Relaxed structures from a DFT study of Al(CH3)2Cl2 adsorbed on Al-terminated Ni2Al3(10-11)

They can include metastable forms and reference structures, such as a clean host or a free molecule. Learned potentials proposed many of the starting structures, and made any amorphous part.

A slab (Al61C2Cl2H6Ni30), relaxed in rev-vdW-DF2 with the first 50 atoms held:
101
Lattice="11.7163 0 0 -5.5533 10.3166 0 0 0 27.5" pbc="T T F"
Al 5.361 1.13 6
Al 1.908 3.193 6
Al -1.546 5.256 6
Al 6.716 7.32 6
Al 3.262 9.383 6
Al 2.685 0.572 6.107
Al 8.154 1.882 6.054
Al -0.769 2.635 6.107
Al 4.7 3.946 6.054
Al 7.493 4.698 6.107
Al 1.246 6.009 6.054
Al 4.039 6.762 6.107
Al -2.208 8.072 6.054
Al 0.585 8.825 6.107
Al 6.055 10.136 6.054
Ni 9.837 0.777 7.418
Ni 6.383 2.841 7.418
Ni 2.929 4.904 7.418
Ni -0.524 6.967 7.418
Ni -3.978 9.031 7.418
Ni 7.162 0.221 7.528
Ni 3.708 2.284 7.528
Ni 0.254 4.348 7.528
Ni -3.2 6.411 7.528
Ni 5.063 8.474 7.528
Al 2.598 0.427 8.839
Al -0.856 2.49 8.839
Al 7.407 4.553 8.839
Al 3.953 6.617 8.839
Al 0.499 8.68 8.839
Al 5.391 1.179 8.892
Al 8.184 1.932 8.946
Al 1.937 3.243 8.892
Al 4.73 3.995 8.946
Al -1.517 5.306 8.892
Al 1.276 6.059 8.946
Al 6.746 7.369 8.892
Al -2.178 8.122 8.946
Al 3.292 9.433 8.892
Al 6.085 10.185 8.946
Ni 7.074 0.074 10.257
Ni 3.62 2.138 10.257
Ni 0.166 4.201 10.257
Ni -3.287 6.264 10.257
Ni 4.975 8.328 10.257
Ni 0.945 1.582 10.366
Ni 9.207 3.645 10.366
Ni 5.753 5.708 10.366
Ni 2.299 7.771 10.366
Ni -1.155 9.835 10.366
Al 1.201 5.925 11.644
Al -2.259 7.987 11.639
Al 6.002 10.056 11.644
Al 2.615 0.456 11.718
Al 5.425 1.236 11.725
Al 8.096 1.787 11.686
Al -0.848 2.5 11.705
Al 4.644 3.849 11.686
Al 7.408 4.555 11.688
Al 3.958 6.628 11.705
Al 0.516 8.708 11.718
Al 1.956 3.292 11.769
Al -1.494 5.345 11.771
Al 6.769 7.408 11.771
Al 3.326 9.473 11.769
Ni 0.843 1.393 13.199
Ni 9.11 3.469 13.192
Ni 5.644 5.539 13.192
Ni 2.181 7.592 13.198
Ni -1.268 9.645 13.184
Ni 9.852 0.895 13.313
Ni 6.441 2.936 13.284
Ni 3.026 4.973 13.313
Ni -0.465 7.043 13.274
Ni -3.939 9.119 13.274
Al 5.358 1.124 14.373
Al -0.677 2.734 14.441
Al 7.558 4.807 14.411
Al 1.1 5.699 14.409
Al 4.083 6.89 14.441
Al -2.373 7.794 14.413
Al 5.851 9.86 14.409
Al 2.731 0.609 14.484
Al 1.991 3.135 14.458
Al -1.541 5.24 14.474
Al 6.699 7.317 14.474
Al 0.597 8.883 14.483
Al 3.171 9.429 14.458
Al 8.023 1.757 14.617
Al 4.652 3.771 14.616
Cl 8.19 2.281 16.961
Cl 5.036 4.166 16.961
H 5.048 0.475 17.108
C 5.213 0.879 18.12
Al 6.214 2.557 18.162
H 4.22 1.012 18.581
H 5.749 0.103 18.693
H 7.334 4.434 19.52
C 6.785 3.512 19.765
H 7.446 2.888 20.387
H 5.921 3.797 20.387

A slab (Al61C2Cl2H6Ni30), relaxed in rev-vdW-DF2 with the first 50 atoms held:
101
Lattice="11.7163 0 0 -5.5533 10.3166 0 0 0 27.5" pbc="T T F"
Al 5.361 1.13 6
Al 1.908 3.193 6
Al -1.546 5.256 6
Al 6.716 7.32 6
Al 3.262 9.383 6
Al 2.685 0.572 6.108
Al 8.154 1.882 6.054
Al -0.769 2.635 6.108
Al 4.7 3.946 6.054
Al 7.493 4.698 6.108
Al 1.246 6.009 6.054
Al 4.039 6.762 6.108
Al -2.208 8.072 6.054
Al 0.585 8.825 6.108
Al 6.055 10.136 6.054
Ni 9.837 0.777 7.418
Ni 6.383 2.841 7.418
Ni 2.929 4.904 7.418
Ni -0.524 6.967 7.418
Ni -3.978 9.031 7.418
Ni 7.162 0.221 7.528
Ni 3.708 2.284 7.528
Ni 0.254 4.348 7.528
Ni -3.2 6.411 7.528
Ni 5.063 8.474 7.528
Al 2.598 0.427 8.839
Al -0.856 2.49 8.839
Al 7.407 4.553 8.839
Al 3.953 6.617 8.839
Al 0.499 8.68 8.839
Al 5.391 1.179 8.892
Al 8.184 1.932 8.946
Al 1.937 3.243 8.892
Al 4.73 3.995 8.946
Al -1.517 5.306 8.892
Al 1.276 6.059 8.946
Al 6.746 7.369 8.892
Al -2.178 8.122 8.946
Al 3.292 9.433 8.892
Al 6.085 10.185 8.946
Ni 7.074 0.074 10.257
Ni 3.62 2.138 10.257
Ni 0.166 4.201 10.257
Ni -3.287 6.264 10.257
Ni 4.975 8.328 10.257
Ni 0.945 1.582 10.366
Ni 9.207 3.645 10.366
Ni 5.753 5.708 10.366
Ni 2.299 7.771 10.366
Ni -1.155 9.835 10.366
Al 8.109 1.801 11.644
Al 1.196 5.93 11.644
Al -2.259 7.994 11.633
Al 6.01 10.054 11.633
Al 2.627 0.476 11.746
Al -0.841 2.504 11.714
Al 4.639 3.843 11.684
Al 7.417 4.554 11.694
Al 3.948 6.626 11.694
Al 6.769 7.408 11.744
Al 0.504 8.7 11.714
Al 5.438 1.22 11.753
Al 1.951 3.304 11.753
Al -1.498 5.347 11.779
Al 3.318 9.469 11.779
Ni 5.661 5.554 13.15
Ni 0.864 1.374 13.236
Ni 9.108 3.446 13.22
Ni 2.171 7.59 13.22
Ni -3.946 9.085 13.202
Ni -1.299 9.665 13.236
Ni 9.875 0.874 13.284
Ni 6.396 2.949 13.287
Ni 3.019 4.966 13.286
Ni -0.457 7.046 13.284
Al 5.191 1.22 14.43
Al 7.916 1.585 14.401
Al -0.657 2.725 14.449
Al 2.068 3.086 14.43
Al 7.564 4.789 14.427
Al 1.097 5.658 14.401
Al 4.086 6.867 14.427
Al 6.706 7.304 14.447
Al -2.388 7.758 14.388
Al 0.612 8.966 14.449
Al 5.864 9.828 14.388
Al -1.529 5.223 14.49
Al 3.224 9.383 14.49
Al 2.587 0.408 14.648
Al 4.691 3.931 14.656
Cl -3.27 10.219 16.841
Al 3.618 2.137 16.946
Cl 4.961 4.383 16.858
H 6.135 1.668 17.529
H 2.017 4.131 17.54
H 5.191 0.151 17.628
H 1.124 2.583 17.626
C 5.163 1.235 17.807
C 2.093 3.068 17.811
H 5.034 1.391 18.895
H 2.288 3.02 18.898

A slab (Al61C2Cl2H6Ni30), relaxed in rev-vdW-DF2 with the first 50 atoms held:
101
Lattice="11.7163 0 0 -5.5533 10.3166 0 0 0 27.5" pbc="T T F"
Al 5.361 1.13 6
Al 1.908 3.193 6
Al -1.546 5.256 6
Al 6.716 7.32 6
Al 3.262 9.383 6
Al 2.685 0.572 6.107
Al 8.154 1.882 6.054
Al -0.769 2.635 6.107
Al 4.7 3.946 6.054
Al 7.493 4.698 6.107
Al 1.246 6.009 6.054
Al 4.039 6.762 6.107
Al -2.208 8.072 6.054
Al 0.585 8.825 6.107
Al 6.055 10.136 6.054
Ni 9.837 0.777 7.418
Ni 6.383 2.841 7.418
Ni 2.929 4.904 7.418
Ni -0.524 6.967 7.418
Ni -3.978 9.031 7.418
Ni 7.162 0.221 7.528
Ni 3.708 2.284 7.528
Ni 0.254 4.348 7.528
Ni -3.2 6.411 7.528
Ni 5.063 8.474 7.528
Al 2.598 0.427 8.839
Al -0.856 2.49 8.839
Al 7.407 4.553 8.839
Al 3.953 6.617 8.839
Al 0.499 8.68 8.839
Al 5.391 1.179 8.892
Al 8.184 1.932 8.946
Al 1.937 3.243 8.892
Al 4.73 3.995 8.946
Al -1.517 5.306 8.892
Al 1.276 6.059 8.946
Al 6.746 7.369 8.892
Al -2.178 8.122 8.946
Al 3.292 9.433 8.892
Al 6.085 10.185 8.946
Ni 7.074 0.074 10.257
Ni 3.62 2.138 10.257
Ni 0.166 4.201 10.257
Ni -3.287 6.264 10.257
Ni 4.975 8.328 10.257
Ni 0.945 1.582 10.366
Ni 9.207 3.645 10.366
Ni 5.753 5.708 10.366
Ni 2.299 7.771 10.366
Ni -1.155 9.835 10.366
Al 4.655 3.862 11.645
Al 1.196 5.924 11.636
Al -2.259 7.993 11.645
Al 2.607 0.438 11.707
Al 8.1 1.784 11.686
Al -0.858 2.487 11.684
Al 7.412 4.566 11.707
Al 3.971 6.646 11.72
Al 0.516 8.71 11.72
Al 3.323 9.485 11.738
Al 5.994 10.041 11.686
Al 5.411 1.231 11.765
Al 1.959 3.283 11.771
Al -1.492 5.344 11.771
Al 6.781 7.411 11.765
Ni 0.852 1.406 13.191
Ni 9.097 3.48 13.191
Ni 5.634 5.531 13.2
Ni 2.183 7.577 13.178
Ni -1.254 9.646 13.2
Ni 9.893 0.87 13.291
Ni 6.483 2.909 13.313
Ni 2.992 4.981 13.274
Ni -0.487 7.059 13.274
Ni -3.966 9.151 13.314
Al 2.778 0.667 14.447
Al -0.696 2.758 14.389
Al 4.559 3.638 14.411
Al 7.533 4.826 14.447
Al 1.073 5.718 14.404
Al -2.411 7.802 14.411
Al 3.255 9.371 14.398
Al 5.45 1.07 14.45
Al 1.923 3.173 14.473
Al -1.571 5.26 14.473
Al 4.045 6.822 14.489
Al 6.622 7.369 14.45
Al 0.636 8.858 14.489
Al 8.118 1.717 14.619
Al 5.927 10.025 14.619
Cl 11.583 0.013 16.995
Cl 8.338 1.955 16.995
H -0.196 3.604 17.314
Al 10.276 1.512 18.22
C -0.436 3.187 18.304
H 0.518 3.038 18.837
H -1.009 3.953 18.852
H 3.548 9.864 19.385
C 9.638 0.447 19.724
H 10.472 0.115 20.362
H 8.947 1.025 20.358

A slab (Al61C2Cl2H6Ni30), relaxed in rev-vdW-DF2 with the first 50 atoms held:
101
Lattice="11.7163 0 0 -5.5533 10.3166 0 0 0 27.5" pbc="T T F"
Al 5.361 1.13 6
Al 1.908 3.193 6
Al -1.546 5.256 6
Al 6.716 7.32 6
Al 3.262 9.383 6
Al 2.685 0.572 6.108
Al 8.154 1.882 6.054
Al -0.769 2.635 6.108
Al 4.7 3.946 6.054
Al 7.493 4.698 6.108
Al 1.246 6.009 6.054
Al 4.039 6.762 6.108
Al -2.208 8.072 6.054
Al 0.585 8.825 6.108
Al 6.055 10.136 6.054
Ni 9.837 0.777 7.418
Ni 6.383 2.841 7.418
Ni 2.929 4.904 7.418
Ni -0.524 6.967 7.418
Ni -3.978 9.031 7.418
Ni 7.162 0.221 7.528
Ni 3.708 2.284 7.528
Ni 0.254 4.348 7.528
Ni -3.2 6.411 7.528
Ni 5.063 8.474 7.528
Al 2.598 0.427 8.839
Al -0.856 2.49 8.839
Al 7.407 4.553 8.839
Al 3.953 6.617 8.839
Al 0.499 8.68 8.839
Al 5.391 1.179 8.892
Al 8.184 1.932 8.946
Al 1.937 3.243 8.892
Al 4.73 3.995 8.946
Al -1.517 5.306 8.892
Al 1.276 6.059 8.946
Al 6.746 7.369 8.892
Al -2.178 8.122 8.946
Al 3.292 9.433 8.892
Al 6.085 10.185 8.946
Ni 7.074 0.074 10.257
Ni 3.62 2.138 10.257
Ni 0.166 4.201 10.257
Ni -3.287 6.264 10.257
Ni 4.975 8.328 10.257
Ni 0.945 1.582 10.366
Ni 9.207 3.645 10.366
Ni 5.753 5.708 10.366
Ni 2.299 7.771 10.366
Ni -1.155 9.835 10.366
Al 8.109 1.801 11.644
Al 1.196 5.93 11.644
Al -2.259 7.994 11.633
Al 6.01 10.053 11.633
Al 2.627 0.476 11.746
Al -0.841 2.504 11.713
Al 4.639 3.843 11.684
Al 7.417 4.554 11.694
Al 3.948 6.626 11.694
Al 6.769 7.408 11.744
Al 0.504 8.699 11.713
Al 5.438 1.22 11.752
Al 1.951 3.304 11.752
Al -1.498 5.347 11.779
Al 3.318 9.469 11.779
Ni 5.661 5.554 13.149
Ni 0.864 1.374 13.236
Ni 9.108 3.446 13.22
Ni 2.171 7.59 13.219
Ni -3.946 9.085 13.201
Ni -1.299 9.665 13.236
Ni 9.875 0.874 13.284
Ni 6.396 2.949 13.287
Ni 3.019 4.966 13.286
Ni -0.457 7.046 13.284
Al 5.191 1.22 14.43
Al 7.916 1.584 14.401
Al -0.658 2.725 14.448
Al 2.068 3.086 14.429
Al 7.564 4.791 14.426
Al 1.098 5.659 14.401
Al 4.085 6.866 14.427
Al 6.705 7.305 14.447
Al -2.389 7.758 14.388
Al 0.612 8.966 14.448
Al 5.865 9.83 14.389
Al -1.528 5.223 14.49
Al 3.225 9.382 14.49
Al 2.588 0.408 14.646
Al 4.692 3.931 14.655
Cl -3.268 10.222 16.839
Al 3.619 2.14 16.944
Cl 4.961 4.385 16.857
H 6.134 1.675 17.537
H 2.017 4.136 17.528
H 5.196 0.154 17.619
H 1.122 2.59 17.614
C 5.163 1.237 17.806
C 2.091 3.074 17.801
H 5.029 1.384 18.894
H 2.283 3.028 18.889

A slab (Al61C2Cl2H6Ni30), relaxed in rev-vdW-DF2 with the first 50 atoms held:
101
Lattice="11.7163 0 0 -5.5533 10.3166 0 0 0 27.5" pbc="T T F"
Al 5.361 1.13 6
Al 1.908 3.193 6
Al -1.546 5.256 6
Al 6.716 7.32 6
Al 3.262 9.383 6
Al 2.685 0.572 6.107
Al 8.154 1.882 6.054
Al -0.769 2.635 6.107
Al 4.7 3.946 6.054
Al 7.493 4.698 6.107
Al 1.246 6.009 6.054
Al 4.039 6.762 6.107
Al -2.208 8.072 6.054
Al 0.585 8.825 6.107
Al 6.055 10.136 6.054
Ni 9.837 0.777 7.418
Ni 6.383 2.841 7.418
Ni 2.929 4.904 7.418
Ni -0.524 6.967 7.418
Ni -3.978 9.031 7.418
Ni 7.162 0.221 7.528
Ni 3.708 2.284 7.528
Ni 0.254 4.348 7.528
Ni -3.2 6.411 7.528
Ni 5.063 8.474 7.528
Al 2.598 0.427 8.839
Al -0.856 2.49 8.839
Al 7.407 4.553 8.839
Al 3.953 6.617 8.839
Al 0.499 8.68 8.839
Al 5.391 1.179 8.892
Al 8.184 1.932 8.946
Al 1.937 3.243 8.892
Al 4.73 3.995 8.946
Al -1.517 5.306 8.892
Al 1.276 6.059 8.946
Al 6.746 7.369 8.892
Al -2.178 8.122 8.946
Al 3.292 9.433 8.892
Al 6.085 10.185 8.946
Ni 7.074 0.074 10.257
Ni 3.62 2.138 10.257
Ni 0.166 4.201 10.257
Ni -3.287 6.264 10.257
Ni 4.975 8.328 10.257
Ni 0.945 1.582 10.366
Ni 9.207 3.645 10.366
Ni 5.753 5.708 10.366
Ni 2.299 7.771 10.366
Ni -1.155 9.835 10.366
Al 8.102 1.803 11.644
Al -2.253 7.989 11.644
Al 6.004 10.05 11.639
Al 2.616 0.455 11.718
Al -0.839 2.519 11.718
Al 1.971 3.3 11.726
Al 4.642 3.85 11.686
Al 7.414 4.563 11.705
Al 1.19 5.912 11.686
Al 3.954 6.618 11.688
Al 0.504 8.691 11.705
Al 5.425 1.22 11.769
Al -1.498 5.355 11.769
Al 6.768 7.409 11.771
Al 3.316 9.471 11.771
Ni 0.831 1.391 13.184
Ni 9.106 3.456 13.199
Ni 5.656 5.532 13.192
Ni 2.191 7.603 13.191
Ni -1.273 9.656 13.199
Ni 9.876 0.866 13.274
Ni 6.398 2.959 13.313
Ni 2.987 5 13.284
Ni -0.427 7.036 13.313
Ni -3.919 9.107 13.274
Al 7.951 1.606 14.409
Al 1.903 3.187 14.373
Al 7.586 4.798 14.441
Al 4.104 6.87 14.411
Al -2.354 7.762 14.409
Al 0.629 8.954 14.441
Al 5.889 9.858 14.413
Al 2.696 0.63 14.483
Al 5.27 1.176 14.458
Al -0.724 2.672 14.484
Al -1.462 5.198 14.458
Al 6.721 7.303 14.474
Al 3.245 9.38 14.474
Al 4.569 3.821 14.617
Al 1.199 5.835 14.616
Cl 4.735 4.344 16.961
Cl 1.583 6.232 16.96
H 1.553 2.566 17.113
C 1.756 2.948 18.126
Al 2.761 4.625 18.164
H 0.781 3.075 18.625
H 2.309 2.16 18.663
H 3.891 6.5 19.515
C 3.334 5.584 19.764
H 3.988 4.958 20.391
H 2.471 5.878 20.382
